First-principles data

compound  case  method  remark  As 3d BE shift vs. pristine crystal [eV]
CuAu-I ordered InGaAs$_2$  In antisite on the As site, In and Ga in alternate (001) planes (the real alloy is mostly random), charge +2, atom: As with 2 Ga at 2.50 to 2.51 Å and 2 In at 2.62 to 2.69 Å, 4.1 Å from the defect  HSE06 ΔSCF on r²SCAN geometries  such values missed their lab check; the ground state's spin is unsure; one k-point can split like atoms by about 0.3 eV  0.56